Calculated properties

B2GP-PLYP-D3(BJ)//ωB97X-D3(BJ) gives the gas-phase dissociative electron attachment e⁻ + MoO2MeCl → MoO2Cl + CH3⁻ (remark: not checked against measurements) a 0 K thermochemical limit for the reaction of 3.09 eV.
r2SCAN+rVV10//rev-vdW-DF2 predicts that RhF<sub>3</sub>* → RhF<sub>2</sub>* + F* on Al/Rh-terminated RhAl(110) (remark: the same calculation in rev-vdW-DF2 missed its lab check) has a forward barrier E<sub>a</sub>,fwd, referenced to the adsorbed reactant of 0.30 eV.
PBE0-D4//rev-vdW-DF2 gives solid Ti(C4H12AsClN2)(NMe2)Cl3 (C4H12AsClN2 has SMILES CN(C)[As](Cl)N(C)C) (molecular solid, P21/c, 4 f.u. per primitive cell) (remark: the same calculation in rev-vdW-DF2 missed its lab check on differences between like compounds) an energy of sublimation in the static-lattice approximation of 116.8 kJ mol⁻¹, a ΔH<sub>subl</sub> at 298 K (est., static energy less 2RT) of 111.9 kJ mol⁻¹ and a D4 dispersion correction to the static sublimation energy of 111.6 kJ mol⁻¹.
r2SCAN+rVV10 on rescaled rev-vdW-DF2 geometries predicts that F in place of one Ir atom 0.3 Å below the Al/Ir-terminated IrAl(110) surface (F relaxes off the site) (remark: the same calculation in rev-vdW-DF2 missed its lab check on pure metals) has a formation energy of substitutional F on the Ir site relative to HF(g) − 1/2 H<sub>2</sub>(g) and Ir(s) of 0.00 eV and an energy of the impurity at this site relative to the same kind of site 4.4 Å deep (negative means more stable here) of -3.01 eV.